Calculated properties

crystal, symmetry, system, functional, remark, result, experiment
Sc2InN3, P-3m1, -, hybrid DFT (HSE06), -, calculated smallest direct gap 3.375 eV, -
Fe3Pt2Mn, P4/mmm, -, PET-OMat-S (machine-learned potential), -, elastic constant C44 141.8 GPa, -
titanium(IV) oxide, I41/amd, on the lattice of HfO2, MACE-MPA-0+D3(BJ) (machine-learned potential), -, lowest optical phonon at the zone centre (negative if imaginary) -278.6 cm⁻¹, -
WVS4, P-6m2, +1.5% biaxial strain in the (10-10) plane, PBE+D3(BJ), -, magnetic moment 0.13 μB per atom, -
cadmium dichloride, R-3m, +1.5% biaxial strain in the (0001) plane, r2SCAN+D3(BJ), -, "energy relative to the unstrained cell 1.927 meV/atom; mean in-plane stress, positive in tension 1.010 GPa", -
Co3TeF12, I4/mmm, -, PBE+U, -, largest spin moment on one atom 3.250 μB, -
Li4AsH, I41/a, "-2.25% uniaxial strain along [001], other dimensions held", r2SCAN+D3(BJ)-ATM, without LO-TO splitting, highest zone-center phonon 985 cm⁻¹, -
NiGaZn2, P4/mmm, -, PW91, -, density of states within about 0.2 eV of the Fermi level 0.391 states/eV per atom, -
TiMoS3Se, P3m1, -, GFN1-xTB (tight binding), doubtful: it relaxed to a cell whose proportions differ from the given one's by over 8%, volume 18.1 Å³ per atom, -
SiGe, Imm2, -, DFT-PBEsol, -, calculated smallest direct gap 1.008 eV, -
Cs2SnBrClI4, I4mm, +3% biaxial strain in the (001) plane, DFT-PBE, -, calculated band gap 0.68 eV, -
LiScCoH5, P4/nmm, -3% biaxial strain in the (001) plane, WC, -, calculated smallest direct gap 0.270 eV, -
rock-salt calcium monosulfide, Fm-3m, "+1.5% biaxial strain in the (001) plane, other dimensions held", DFT (r2SCAN), doubtful, electron effective mass 0.44 electron masses, -
copper dichloride, R-3m, -, PBE+D3(BJ), -, lattice constant a 3.487 Å; lattice constant c 16.68 Å; density 3.815 g/cm³; mean distance to the nearest neighbour 2.420 Å; shortest distance from Cu to another atom 2.420 Å, CuCl2 (C2/m): density 3.386 g/cm³
GeBi2Te4, R-3m, at 3 GPa, rev-vdW-DF2, -, calculated band gap 0.39 eV, "GeBi2Te4 (trigonal, R-3m) at ambient pressure: band gap 0.19 eV"
Cs4HgCdTe2, R-3m, +1% biaxial strain in the (0001) plane, HSE06@PBE, -, calculated smallest direct gap 2.364 eV, -